bare Ru(0001), C atom (bonded to 3 H and Si; one of 6 alike) of intact adsorbed SiMe3(NHSiMe3), coverage 0.99 per nm²
functional: r2SCAN ΔSCF on r2SCAN+rVV10 geometries
remark: its lab check passed, but had no case like this; at best metastable, as a reacted form is lower; the hole is probably overscreened in this small cell; a charge-transfer final state, so the main line may lie higher
C 1s core-electron binding energy (CEBE) from EF on a scale anchored to one measured line: 284.64 eV

a-InGaO (In:Ga = 3:1), O atom (bonded to 3 In and 1 Ga at 1.88 to 2.39 Å), no defects, quench #2
functional: r2SCAN meta-GGA
remark: such values missed their lab check; a learned potential made the glass
¹⁷O QCC (C_Q): -2.99 MHz
asymmetry ηQ of the quadrupole coupling tensor: 0.56

freestanding ZrO2 membrane with (111) faces and 2 cation layers, derived from the monoclinic P21/c polymorph, clean surface
functional: one-shot HSE06 on r2SCAN+rVV10 orbitals and geometries
remark: not checked against measurements
surface energy γ (mean of both faces): 1.22 J m-2
energy with respect to the bulk monoclinic (P21/c) phase: 941.8 meV per cation

alpha-quartz SiO2, Mg_{Si}–B_{Si}, charge -1, C1 symmetry, local vibrational mode: the highest of 4
functional: PBEsol at r2SCAN's lattice
remark: its lab check passed, but had no case like this
harmonic vibrational frequency: 1369 cm-1